{"formula": "formation of Ge(OH)3(OOH) and SH(GeH3) from H2O2 and Ge(OH)3(SGeH3) in aqueous solution", "case": "purely implicit solvation in pure water, undissociated molecules at 1 M", "xc": "r²SCAN-D4/SMD//B3LYP-D4", "remark": "checked against only a few measurements", "reaction free energy at 25 °C [kJ/mol]": 21.0}
{"formula": "formation of H2O and Ge(OH)(SiH3)3 from H2O2 and GeH(SiH3)3 in aqueous solution", "case": "purely implicit solvation in pure water, undissociated molecules at 1 M", "xc": "DLPNO-CCSD(T)/CBS//B3LYP-D4 plus ωB97M-V/SMD solvation", "remark": "checked against only a few measurements", "reaction free energy at 25 °C [kJ/mol]": -348.8}
{"formula": "the aqueous reaction HF + Si(OH)3(OIn(OH)2(H2O)) → Si(OH)4 + InF(OH)2(H2O)", "case": "undissociated molecules at 1 mol/L in pure water, no explicit solvent", "xc": "PBE0-D3(BJ)/SMD//B3LYP-D4", "remark": "checked against only a few measurements; the continuum hydrates HF too weakly", "reaction free energy at 25 °C [kJ/mol]": -27.6}
{"formula": "reaction in water with reactants CH3COOH and SiF2(OH)(OSiH3) and products SiF2(OH)(OC(O)(CH3)) and SiH3(OH)", "case": "purely implicit solvation in pure water, undissociated molecules at 1 M", "xc": "PBE0-D3(BJ)/SMD//B3LYP-D4", "remark": "checked against only a few measurements", "reaction free energy at 25 °C [kJ/mol]": 36.5}
{"formula": "the aqueous reaction HCl + Sn(OH)2(CH3)(OSn(OH)3) → Sn(OH)3(CH3) + SnCl(OH)3", "case": "undissociated molecules at 1 mol/L in pure water, no explicit solvent", "xc": "ωB97M-V/C-PCM//B3LYP-D4", "remark": "checked against only a few measurements", "reaction free energy at 25 °C [kJ/mol]": -52.4}
{"formula": "the aqueous reaction H14F2Si10 (SMILES F[Si]1(F)[SiH]2[SiH2][SiH]3[SiH2][SiH]([SiH2]2)[SiH2][SiH]1[SiH2]3) + H2O → H16F2OSi10 (SMILES O[Si](F)(F)[SiH]1[SiH2][SiH]2[SiH2][SiH2][SiH2][SiH]([SiH2]2)[SiH2]1)", "case": "undissociated molecules at 1 mol/L in pure water, no explicit solvent", "xc": "PBE0-D3(BJ)/SMD//B3LYP-D4", "remark": "checked against only a few measurements", "reaction free energy at 25 °C [kJ/mol]": -61.2}
{"formula": "the aqueous reaction SiF2(OSiH3)2 + H3PO4 → SiF2(OSiH3)(OP(O)(OH)2) + SiH3(OH)", "case": "undissociated molecules at 1 mol/L in pure water, no explicit solvent", "xc": "LC-ωPBE-D3(BJ)/SMD//B3LYP-D4", "remark": "checked against only a few measurements", "reaction free energy at 25 °C [kJ/mol]": 22.6}
{"formula": "reaction in water with reactants SiF3(OSiH3) and H2SO4 and products SiF3(OS(O)2(OH)) and SiH3(OH)", "case": "purely implicit solvation in pure water, undissociated molecules at 1 M", "xc": "r²SCAN-D4/SMD//B3LYP-D4", "remark": "checked against only a few measurements", "reaction free energy at 25 °C [kJ/mol]": 49.2}